| crystal | case | method | remark | separation above the conduction band edge of the valley at 0.33 of the way from Γ to Z, undoped host [eV] | Δ(E$_{valley}$ − E$_{CBM}$) on doping for the conduction valley at fraction 0.33 from Γ toward Z [eV] |
|---|---|---|---|---|---|
| Si$_{3}$Ge:Bi (P-4m2, [Bi] = 3.8×10²⁰ cm⁻³, 1.04% of Si sites) | long-range-ordered alloy, q = 0 dopant with periodic images, nearest neighbors 2 Si and 2 Ge, r2SCAN lattice of the undoped host, site point group mm2, no SOC | LAK on r2SCAN geometries | not checked against measurements; another form is close in energy, and other methods may prefer it | 0.156 | -0.019 |
| Si$_{3}$Ge:Pb (P-4m2, [Pb] = 3.8×10²⁰ cm⁻³, 3.12% of Ge sites) | long-range-ordered alloy, regularly spaced neutral dopants, constrained to the pristine r2SCAN cell, no SO coupling | TASK on r2SCAN geometries | not checked against measurements | 0.254 | 0.027 |
| Si$_{3}$Ge:Tl (P-4m2, [Tl] = 3.8×10²⁰ cm⁻³, 3.12% of Ge sites) | long-range-ordered alloy, regularly spaced neutral dopants, constrained to the pristine r2SCAN cell, no SO coupling | r2SCAN meta-GGA | not checked against measurements | 0.189 | 0.008 |
| Si$_{3}$Ge:Bi (P-4m2, [Bi] = 3.8×10²⁰ cm⁻³, 3.12% of Ge sites) | long-range-ordered alloy, regularly spaced neutral dopants, constrained to the pristine r2SCAN cell, no SO coupling | r2SCAN meta-GGA | not checked against measurements | 0.189 | 0.084 |